Within rev-vdW-DF2, the transition state for diffusion of C into the Ir(100) surface (1.7 C atoms/nm², between its most stable site up to 2.15 Å deep and that 2.15 to 4.3 Å deep) (remark: the real surface reconstructs, unlike this one) is found to have a Δr_max (host atoms) of 0.33 Å and a deformation energy E_def of the host lattice of 1.73 eV.